r²SCAN run on amorphous InGaZnO4 of low density (5.53 g/cm³), O atom (bonded to 2 Ga and 1 Zn; 3.20 Å from the defect) at an O vacancy holding one H (charge +1; as H on metal; the missing O was bonded to 1 In, 1 Ga and 2 Zn; nearest metals Ga at 1.9 Å, Zn at 2.0 Å, In at 2.3 Å, Zn at 2.6 Å and Ga at 3.5 Å) (remark: not checked against measurements; a learned potential made the glass; without the cell's charged background, about 0.2 eV higher per unit of positive charge; with the core hole its sign may differ) finished: initial-state contribution to the O 1s binding energy shift from the average over O atoms in the defect-free film = 0.28 eV, initial-state O 1s core-level binding energy shift relative to the same atom in the defect-free structure = 0.16 eV
ωB97M-V/SMD//B3LYP-D4 run on aqueous etch step in which H2O, aided by the F⁻ ion, breaks the Si-O bond of the SiO₂ model cluster Si(OH)₃-OSi(OH)₃, associative pathway, 3 additional explicit waters, etchant concentration 1 mol/L (remark: this method missed its lab check) finished: ΔG of the reactant complex vs. separated reactants (25 °C) = -6.4 kJ mol⁻¹, ΔG of the adduct intermediate with respect to the separate reactants at 25 °C = 57.9 kJ mol⁻¹, ΔG‡ of the second TS (Si–O scission with H transfer, 25 °C) measured from the separated reactants = 58.3 kJ mol⁻¹, Gibbs free energy of the product complex relative to the separated reactants at 25 °C = -2.9 kJ mol⁻¹
r²SCAN run on amorphous In-Ga-Zn oxide (In:Ga:Zn = 5:1:3), O atom (bonded to 2 In and 1 Ga; to 2 In, 1 Ga and 1 Zn without the defect; 2.51 Å from the defect) at an O vacancy (charge +2; the missing O was bonded to 1 Ga and 2 Zn; nearest metals Zn at 2.4 Å, Ga at 2.5 Å, Zn at 2.7 Å, Zn at 3.0 Å and Zn at 3.4 Å) (remark: such values missed their lab check; a learned potential made the glass; includes a lasting rearrangement of the glass; the sign means little, as η is near 1) finished: ¹⁷O C_Q = 4.45 MHz, EFG asymmetry parameter η = 0.98
rev-vdW-DF2 run on gaseous LaC12H42N3Si6 in the saturated vapor over solid La2(C4H14NSi2)6 (C4H14NSi2 has SMILES C[SiH](C)[N-][SiH](C)C), molecular crystal, SG P1̄, 2 f.u./primitive cell (remark: this method missed its lab check on differences between like compounds; melting and decomposition are ignored; this method overstates metal-organics' vapor pressures, on average over tenfold; this functional's sublimation energies depend on the pseudopotentials) finished: mole fraction at the temperature giving a vapor pressure of 1 Torr = 1